Calculated properties

Task: estimate the HSE06 result for substitutional Ta on an Hf site near the amorphous HfO2/amorphous SiO2 interface (0.1 Å into the amorphous HfO2 from interface 2, at a site bonded to 7 O) (remark: one site in one model; a metastable level; includes a wider rearrangement of the stack; this method missed its lab check; includes rebonding).
Answer: vertical defect level above the valence band edge of amorphous HfO2, charge state -1 to 0 1.68 eV, structural relaxation energy after vertical charging, q = -1 to q = 0 2.28 eV and offset ΔQ of the potential energy minima in the configuration coordinate diagram, 0/-1 16.2 amu^½ Å